{"formula": "Cd5S2Se3", "sg": "R3m", "case": "(11-20) surface, 8.5 Å film", "xc": "vdW-DF3-opt2", "remark": "doubtful: it includes the strain energy of another functional's geometry", "surface formation energy [J/m²]": 0.43}
{"formula": "K3ZrTa2O9", "sg": "P-3m1", "case": "neutral Ta vacancy, 30-atom cell", "xc": "optB86b-vdW", "density of states N(E) averaged over approximately EF ± 0.4 eV [states/eV per atom]": 0.394}
{"formula": "BaVAs₂O₈", "sg": "C2/m", "case": "(100)-oriented surface, 12.3 Å film", "xc": "r²SCAN", "WF [eV]": 6.46}
{"formula": "GdOs2Si2", "sg": "I4/mmm", "case": "Fe substituting for Os, 1 in 10", "xc": "HSE06", "density of states N(E) averaged over approximately EF ± 0.4 eV [states/eV per atom]": 0.349, "spin polarization ratio near the Fermi energy [%]": -4.45, "total spin magnetic moment of the cell [Bohr magnetons]": 37.8, "largest on-site spin moment [Bohr magnetons]": 7.115}
{"formula": "Ti₆CSb₂", "sg": "P6̄2m", "xc": "HSE06", "density of states N(E) averaged over approximately EF ± 0.4 eV [states/eV per atom]": 0.565}
{"formula": "BaPtZn3", "sg": "Cmc21", "xc": "PBEsol", "softest optical mode frequency at q = 0 (negative if unstable) [cm-1]": 34.84}
{"formula": "TaSi2C3", "sg": "I-4m2", "xc": "PBEsol", "bulk modulus B0 [GPa]": 212}
{"formula": "Nb₄Au", "sg": "C2/m", "case": "(100)-oriented surface, 13.4 Å film", "xc": "r²SCAN", "average nearest-neighbour interatomic distance [Å]": 2.744, "separation of the film's two opposite outermost atomic planes [Å]": 12.16, "minimum interatomic distance [Å]": 2.744}